| crystal | case | method | remark | core-level Cl 2p3/2 binding-energy shift (relative to Cl bonded to Si in gaseous SiH3Cl) [eV] | initial-state part of the Cl 2p3/2 shift (relative to Cl bonded to Si in gaseous SiH3Cl) [eV] | final-state (screening) part of the Cl 2p3/2 shift (relative to Cl bonded to Si in gaseous SiH3Cl) [eV] |
|---|---|---|---|---|---|---|
| hydroxylated (-111) face of monoclinic-phase HfO₂ bearing 2.3 terminal and 2.3 bridging OH groups per square nanometer | Cl atom (bonded to Hf of the surface) of intact adsorbed SiH3Cl, surface coverage 0.76 nm⁻² | r2SCAN ΔSCF on r2SCAN+rVV10 geometries | not checked against measurements; partly dissociated, with a bond stretched by over 18%; at best metastable, as a reacted form is lower | -2.87 | -1.01 | -1.86 |